Calculated properties

Formula	Symmetry	Case	Functional	Remark	Result
NbAlN2	P3m1	-	DFT (LDA)	doubtful: it includes the strain energy of another functional's geometry	formation enthalpy -1.16 eV atom⁻¹
Bi4Se3Te3	Cm	-	PBE+D3(BJ)	-	calculated density 8.042 g/cc; average distance from each atom to its closest neighbor 2.884 Å; lattice parameter a 15.21 Å; lattice parameter b 4.181 Å; unit cell dimension c 9.472 Å; cell angle beta (conventional cell) 93.86 °
CsP4F13	I-4	-2.25% uniaxial strain along [001]	DFT-PBE	-	V/N 18.8 Å3/atom
AlSb	Immm	-	WC	-	near-Fermi-level density of states (DOS, window half-width ≈ 0.4 eV) 0.352 states/eV per atom; E − E_rocksalt 14.24 meV atom⁻¹